Simulation summary

reaction CH3CH2OH* → CH2CH2OH* + H* on Ru(0001) precovered with 1.3 hfac per nm², 1.59 nm² cell, hfac: hexafluoroacetylacetonate by harmonic transition-state theory on r2SCAN+rVV10//rev-vdW-DF2 (remark: the same calculation in rev-vdW-DF2 missed its lab check on clean surfaces' barriers; any barrier to entering the layer is left out) -> decadic logarithm of the reactive sticking coefficient at 300 °C in the absence of blocking by the layer 0.0